First-principles data

CCHCHCO adsorbed on Rh(211) by rev-vdW-DF2 → shortest bond from adsorbate C to surface Rh 1.99 Å, shortest bond from adsorbate O to surface Rh 2.12 Å, longest C-C bond length within the adsorbate 1.49 Å, C-H bond length within the adsorbate 1.10 Å, C-O bond length within the adsorbate 1.28 Å